When MnO2 (I4/m) is calculated with r2SCAN+U, the total magnetic moment per atom is 0.00 μB/atom.

We ran r2SCAN+rVV10 on rhombohedral Ca3Al2O6 (R-3m) and found that its total magnetic moment per atom is 0.00 μB/atom.

When tetragonal TiTa8 (I4/mmm) is calculated with PBEsol, the total magnetic moment per atom is 0.00 μB/atom.

We ran r2SCAN on hexagonal URuGa (P-62m) and found that its total magnetic moment per atom is 0.68 μB/atom.

When trigonal Sc5Ru6Sn (P-3m1) is calculated with r2SCAN, the total magnetic moment per atom is 0.00 μB/atom.

We ran r2SCAN0 on tetragonal Hf7Sn8NbF48 (I4/mmm) (remark: the magnetic order is undecided) and found that its total magnetic moment per atom is 0.02 μB/atom.

When rhombohedral Na2Pt3Ga (R-3m) is calculated with r2SCAN, the total magnetic moment per atom is 0.00 μB/atom.

When monoclinic Ti2TaC2 (C2/c) is calculated with r2SCAN, the total magnetic moment per atom is 0.00 μB/atom.

We ran r2SCAN on monoclinic Ag16Cd7FeSi8O32 (C2) (remark: the magnetic order is undecided) and found that its total magnetic moment per atom is 0.06 μB/atom.

When rhombohedral Ni3Cu7 (R-3m) is calculated with r2SCAN+rVV10 (remark: the magnetic order is undecided), the total magnetic moment per atom is 0.00 μB/atom.

When GdNi2Ga (Pna21) is calculated with r2SCAN (remark: the magnetic order is undecided), the total magnetic moment per atom is 1.80 μB/atom.

We ran PBEsol on Hf3Ni3Sb4 (I-43d) and found that its total magnetic moment per atom is 0.00 μB/atom.

We ran r2SCAN on monoclinic HoRh3As2 (C2/m) (remark: 4f moments left out) and found that its total magnetic moment per atom is 0.00 μB/atom.

We ran r2SCAN on monoclinic Hf2Zr2C3 (C2/m) and found that its total magnetic moment per atom is 0.00 μB/atom.

When monoclinic BiB3O6 (C2) is calculated with r2SCAN+rVV10, the total magnetic moment per atom is 0.00 μB/atom.

When Mn2RhSn3 (Cmmm) is calculated with r2SCAN, the total magnetic moment per atom is 0.00 μB/atom.

When orthorhombic BiInTe (Pbam) is calculated with r2SCAN+rVV10, the total magnetic moment per atom is 0.00 μB/atom.

We ran r2SCAN on tetragonal Cd4TeSe3 (I-42m) and found that its total magnetic moment per atom is 0.00 μB/atom.

We ran r2SCAN on zinc blende CoO and found that its total magnetic moment per atom is 0.00 μB/atom.

We ran r2SCAN on tetragonal ZnO (P42/mmc) and found that its total magnetic moment per atom is 0.00 μB/atom. Experimentally, ZnO (P63mc) has a saturation moment per atom of 0.0045 μB (298 K, defect-induced magnetism, 480 nm thick film, maximum versus thickness; bulk is diamagnetic, SQUID magnetometry).

When RuPt8Ga7Sn8 (F-43m) is calculated with PBEsol, the total magnetic moment per atom is 0.00 μB/atom.

We ran r2SCAN on Fe53Bi (R32) and found that its total magnetic moment per atom is 2.71 μB/atom.

When MnMo2Te4 (C2/m) is calculated with r2SCAN+rVV10, the total magnetic moment per atom is 0.00 μB/atom.

When tetragonal Sr16FeCr7Sb8O48 (I4/m) is calculated with r2SCAN+U, the total magnetic moment per atom is 0.10 μB/atom.

When orthorhombic CdInSbTe (Pmn21) is calculated with r2SCAN+rVV10, the total magnetic moment per atom is 0.00 μB/atom.

We ran r2SCAN on cubic Ti3InO (Pm-3m) (remark: the magnetic order is undecided) and found that its total magnetic moment per atom is 0.62 μB/atom.

When orthorhombic SrGd2BeO5 (Pna21) is calculated with r2SCAN (remark: the magnetic order is undecided), the total magnetic moment per atom is 0.00 μB/atom.

We ran r2SCAN on monoclinic Mg2FeNb2O8 (C2/c) (remark: the magnetic order is undecided) and found that its total magnetic moment per atom is 0.31 μB/atom.

We ran r2SCAN+rVV10 on orthorhombic Ba2BiFeS5 (Pnma) and found that its total magnetic moment per atom is 0.00 μB/atom.

We ran r2SCAN+rVV10 on triclinic Bi24OsSb7S48 (P1) (remark: the magnetic order is undecided) and found that its total magnetic moment per atom is 0.01 μB/atom.

We ran PBEsol on tetragonal CaAg6Si2 (P4/mmm) and found that its total magnetic moment per atom is 0.00 μB/atom.

When triclinic Mg11Mn2O13 (P-1) is calculated with r2SCAN+U, the total magnetic moment per atom is 0.00 μB/atom.